DFT results

We ran DFT-r2SCAN on Ca₂Zn₆Ge₃ (calcium zinc germanide) [P6̄2m, #189] and found that its Ge quadrupolar coupling constant C_Q (absolute value) is 20.2 MHz and its highest NQR transition frequency for Ge is 3.26 MHz. We ran DFT-r2SCAN on Ti₃NbB₄ (titanium niobium boride) [Amm2, #38] and found that its average Bader charge of Ti is 1.36 e, its average Bader charge of Nb is 0.91 e and its average Bader charge of B is -1.25 e. When Rb2BaPaS4 [P2/m] is calculated with r²SCAN+rVV10, the effective density of states at the valence band edge at 300 K is 5.6e+20 cm^-3, the spacing between the uppermost valence band and the next one of like spin is 1.97 eV and the energy spacing ΔE between the α- and β-spin valence-band tops is 1.95 eV. We ran r²SCAN+rVV10 shifted to the HSE06 gap on BaSn₂S₅ (barium tin sulfide) [Pccn, #56] and found that its calculated optical absorption onset relative to E_g is 0.25 eV, its direct-transition absorption onset at α = 10 × 10⁴ cm⁻¹ is 2.93 eV, its α_direct at λ = 589 nm is 0.00 per μm and its ideal solar cell efficiency for a 0.5 μm thick absorber with direct absorption only is 8.1 %.